LDA gives B3PSb2 in P3m1 (under biaxial strain of +2% in the (0001) plane, other dimensions fixed) a direction-averaged hole mass m_h (harmonic mean) of 0.232 m_0.
PBE+D3(BJ) gives SnSiO4 in I41md (+1% uniaxial strain along [001], other dimensions held) a direction-averaged hole mass m_h (harmonic mean) of 1.460 m_0.
revPBE gives Hf3Si3N8 in R3 (sheared by +2.25% between the [0001] and [1-100] axes) a direction-averaged hole mass m_h (harmonic mean) of 1.543 m_0.
PBEsol predicts that MgCdZnO3 in Cm (+1.5% biaxial strain in the (001) plane, other dimensions held) (remark: doubtful) has a direction-averaged hole mass m_h (harmonic mean) of 0.581 m_0.
RPBE predicts that InAlN2 in Cm (+3% uniaxial strain parallel to [100]) (remark: doubtful) has a direction-averaged hole mass m_h (harmonic mean) of 0.415 m_0.
PBE predicts that SnSi4C5 in R3m has a direction-averaged hole mass m_h (harmonic mean) of 0.611 m_0.
PBE+D3(BJ) gives MgCd2HgTe4 in Cm (+2.4% uniaxial strain along [001], other dimensions held) a direction-averaged hole mass m_h (harmonic mean) of 0.172 m_0.
PBE gives Mg2Al2O5 in P-1 (remark: doubtful) a direction-averaged hole mass m_h (harmonic mean) of 2.342 m_0.
LDA gives LiNbO2 in P63/mmc (+1% biaxial strain in the (0001) plane) a direction-averaged hole mass m_h (harmonic mean) of 0.605 m_0.
PBE+D3(BJ) predicts that In2Ga2Se3Te in P3m1 (remark: doubtful: the gap is so narrow that the bands may be inverted) has a direction-averaged hole mass m_h (harmonic mean) of 0.088 m_0.
mBJ gives ScYAl2N4 in P2/m a direction-averaged hole mass m_h (harmonic mean) of 0.562 m_0.
PBEsol gives NaLiTaNbO6 in R3 (ε_biax = +1.5% in the (0001) plane) a direction-averaged hole mass m_h (harmonic mean) of 2.653 m_0, an E_strain of 2.876 meV atom⁻¹ and an average in-plane normal stress (+ tensile, − compressive) of 2.984 GPa.
GFN1-xTB (tight binding) predicts that WMo3S8 in Pmm2 (remark: doubtful: it relaxed to a cell whose proportions differ from the given one's by over 8%) has a direction-averaged hole mass m_h (harmonic mean) of 0.943 m_0, a modulus of rigidity (Hill average) of 27.82 GPa and a VRH Young's modulus of 71.57 GPa.
r2SCAN+D3(BJ) predicts that Mo2S3Te in P3m1 (ε_biax = -3% in the (0001) plane) has a direction-averaged hole mass m_h (harmonic mean) of 1.514 m_0, an E_strain of 29.61 meV atom⁻¹ and an average in-plane normal stress (+ tensile, − compressive) of -8.422 GPa.
PBEsol gives Ba2TeO5 in C2/c (remark: doubtful) a direction-averaged hole mass m_h (harmonic mean) of 3.133 m_0.
r2SCAN predicts that Zn2SiGeAs4 in Pc has a direction-averaged hole mass m_h (harmonic mean) of 0.183 m_0.
LDA predicts that spinel CdAl2O4 (-1.6% uniaxial strain parallel to [001]) (remark: doubtful) has a direction-averaged hole mass m_h (harmonic mean) of 0.725 m_0.
PW91 gives a sheet of PtSe2 (+2.4% uniaxial strain in its plane, at right angles to a shortest lattice vector, other dimensions held) a direction-averaged hole mass m_h (harmonic mean) of 0.681 m_0.
LDA+U gives Sr3VMnO8 in R3m (under biaxial strain of +3% in the (0001) plane, other dimensions fixed) a direction-averaged hole mass m_h (harmonic mean) of 3.522 m_0 and a maximum local spin moment of 1.903 μ_B.
PW91 predicts that YSc2In2N5 in R-3m (remark: doubtful: the k-points may have missed a band edge, or a crossing of bands) has a direction-averaged hole mass m_h (harmonic mean) of 0.730 m_0.
PBEsol predicts that KBiTi2O6 in Amm2 (in the unit cell of KBiHf2O6) has a direction-averaged hole mass m_h (harmonic mean) of 1.670 m_0.
r2SCAN predicts that Ba2TiPbO6 in Amm2 (remark: doubtful) has a direction-averaged hole mass m_h (harmonic mean) of 0.575 m_0.
GLLB-SC predicts that Ca4P2O in I4/mmm (+2.25% biaxial strain in the (110) plane, other dimensions held) has a direction-averaged hole mass m_h (harmonic mean) of 0.528 m_0.
PBE predicts that GaB4P5 in Cm (sheared by +2.4% between the [001] and [010] axes) (remark: doubtful) has a direction-averaged hole mass m_h (harmonic mean) of 0.316 m_0.